Calculated properties

Compound & Space group & Theory & Result \\
\hline
Ca5Pt3 & I4/mcm & r2SCAN meta-GGA & absorption of a small sphere in water (400 to 700 nm) 27 μm²/μm³; absorption of a small sphere in water (700 to 1350 nm) 7.3 μm²/μm³ \\
La5AcN6 & C2/m & r2SCAN meta-GGA & energy above hull 17 meV/atom; cohesive energy 5.80 eV/atom; density 7.29 g/cm³; formation energy with spin-orbit coupling -1.475 eV/atom \\